DFT results

| Compound | Symmetry | System | Functional | Remark | (-/0) thermodynamic transition level above the valence band edge [eV] | (-/0) thermodynamic transition level below the conduction band edge [eV] | (2-/-) thermodynamic transition level above the valence band edge [eV] | (2-/-) thermodynamic transition level below the conduction band edge [eV] |
|---|---|---|---|---|---|---|---|---|
| 2H-MoSe2 | P63/mmc | Sr on Mo's site | r2SCAN+rVV10 with HSE06 band edges | not converged with the cell's size | 0.16 | 1.24 | 0.95 | 0.45 |